| Formula | Symmetry | Case | Method | Result |
|---|---|---|---|---|
| (110)-oriented tetragonal CdMg2S4Zn surface | I-42m | CdZnS2 termination above S, from the bulk band edges | HSE06 | ionization potential 7.22 eV |
| (101)-oriented orthorhombic AlCrS4Zn surface | Imma | a half layer of Al termination above Zn | r2SCAN | occupied surface-state energy relative to the VBM 0.29 eV; empty surface state depth below EC 0.73 eV; azimuthally averaged tensile surface stress -1.3 N/m |
| (0001)-oriented hexagonal AlB2 surface | P6/mmm | 2 B termination above Al | r2SCAN | electron work function 6.00 eV |
| ZrTeSe | P-3m1 | statistically disordered mixed crystal | HSE06 | computed band-gap energy 0.35 eV |